Simulation summary

Zr5Ga3C (P6_3/mcm), (0001)-oriented surface
functional: DFT-r2SCAN
surface energy γ: 1.9 J m⁻²

PrIO5 (C2/c), (10-2)-oriented surface
functional: DFT-r2SCAN
surface energy γ: 0.7 J m⁻²

Hf7TiSn8O32 (Fmmm), (001)-oriented surface
functional: DFT-r2SCAN
surface energy γ: 1.4 J m⁻²

HfZr2O (C2/c), (021) surface
functional: DFT-r2SCAN
surface energy γ: 1.9 J m⁻²